Computed values

F-bearing a-Al2O3 in a rearranged geometry after 1:2 exchange of O for F at 3.6 O sites/nm², A = 1.11 nm² per surface cell / r2SCAN+rVV10 (remark: a rebuilt layer, which a real surface needn't reach; one patch of a glass that a learned potential made) / N_broken (back bonds, per cell) 1
H-terminated Si(111) surface, one H atop each top Si atom, after Cl substitution of 7.8 H nm⁻², A = 1.15 nm² per surface cell / r2SCAN+rVV10 / N_broken (back bonds, per cell) 0.0
a-Si3N4 with mixed NH2/NH termination (restructured, 2.6 NH2 groups/nm² exchanged for F), A = 1.16 nm² per surface cell / r2SCAN+rVV10 (remark: one patch of a glass that a learned potential made) / N_broken (back bonds, per cell) 0.0
hydroxylated m-HfO2(-111) with singly coordinated and bridging OH at 2.3 and 2.3 per nm² respectively, after HF adsorption of 1.5 per nm², A = 1.31 nm² per surface cell / r2SCAN+rVV10 / N_broken (back bonds, per cell) 0.0